Computed values

compound; space group; case; functional; result; observed
CTa; P6_3/mmc; initially wurtzite; DFT-PBEsol; ΔHf -0.4 eV atom⁻¹; CTa (Fm-3m): formation enthalpy = -35 kcal/mol (298 K)
Nb2ReS8W; P3m1; -; rSCAN; net magnetization 0.0 μB/atom; -